First-principles data

When Fe6Al3InSi6 in P1 is calculated with GGA-PBEsol, the energy of mixing from Fe3Al2Si3 and Fe3In2Si3 in the P-1 structure is -4.898 meV/atom.